Computed values

Compound	Symmetry	System	Theory	Remark	Result
Ca3Pd2Ag	P4/mmm	Cu substituting for Ag, 1 in 4	DFT-PBEsol	-	density of electronic states g(E) within roughly 0.4 eV on either side of the Fermi level 0.405 states/eV per atom
OsAgKCl₆	P312	-	DFT-r2SCAN	-	cell length a 6.732 Å; lattice parameter c 6.569 Å
MgNi2SbO6	R3	Pd substituting for Ni (site 2 of 2), 1 in 8	DFT-r2SCAN	-	density of electronic states g(E) within roughly 0.4 eV on either side of the Fermi level 0.150 states/eV per atom; spin polarization near the Fermi level 95.86 %; cell spin magnetic moment 12 μ_B; largest local spin magnetic moment μ_spin 1.495 μ_B
VNbB	I4/mmm	v_B⁰, 30-atom supercell, referenced to the pure elements	vdW-DF3-opt1	doubtful: it includes the strain energy of another functional's geometry	formation energy E_f 3.35 eV
ordered Mg₀.₄Cd₀.₂Zn₀.₄Te	I4̄m2	Sb_Mg, 1 out of 6	DFT-r2SCAN	-	cell length a 4.462 Å; lattice parameter c 32.74 Å; per-atom volume change ΔV/V_0 2.133 %
Ca₅Sr₂Ba₅	C2/m	La_Sr, 1 out of 6	DFT-PBEsol	-	substitution energy 0.52 eV
AgNi₂Zr₂	P4/mbm	(101) surface, thickness t = 8.9 Å	DFT-PBEsol	-	calculated energy band gap 0.00 eV
GaTlF₆	R3̄	Hg_Tl, 1 out of 4	r²SCAN+D3(BJ)-ATM	-	substitution energy 3.58 eV
GaZn₂Nb	P4/mmm	Ga_Nb⁰, 32 atoms/cell	rMS-RPBEl	-	density of electronic states g(E) within roughly 0.4 eV on either side of the Fermi level 0.242 states/eV per atom
GaNi₃Ca₂Ge₄	P4̄m2	-	DFT (LDA)	-	density of electronic states g(E) within roughly 0.4 eV on either side of the Fermi level 0.462 states/eV per atom
CdAg₂GeSe₃Te	Cm	(010) surface, thickness t = 16.8 Å	DFT (LDA)	-	IP 5.62 eV
ZnRh₄Hf₂Sc	R3̄m	Al_Zn, 1 out of 4	DFT-PBEsol	-	substitution energy -0.62 eV
GaMoO₄	I4₁md	Hᵢ⁰, 36-atom supercell, referenced to the pure elements	DFT-r2SCAN	-	formation energy E_f -0.13 eV
ordered Ta₀.₅Nb₀.₅W	P4/mmm	(110) surface, thickness t = 6.8 Å	DFT-r2SCAN	-	work function Φ 4.80 eV
TiHf₄CN₄	I4/m	Cᵢ⁰, 30 atoms/cell	DFT-r2SCAN	-	density of electronic states g(E) within roughly 0.4 eV on either side of the Fermi level 0.314 states/eV per atom
Cu₂CoRu	P4/mmm	-	PET-OMat-S (machine-learned potential)	-	stiffness matrix element C44 96.22 GPa; ν_VRH 0.352; aggregate compressional wave velocity V_P 5.205 km s⁻¹; isotropic aggregate V_S 2.488 km s⁻¹; θ_D from the mean sound velocity 360.9 K